Simulation summary

compound, symmetry, case, theory, nuclear quadrupole coupling constant of ¹¹B [MHz], Voronoi atomic spin population ρ [electrons]
h-BN, P63/mmc, "N on B's site next to a vacancy of B, at the measured lattice, charge -2, spin 1/2, about C1 symmetry, nucleus: B with 3 N at 1.42 to 1.52 Å, 2.55 Å from the atom with the most spin", r2SCAN on HSE06 geometries, 3.77, 0.025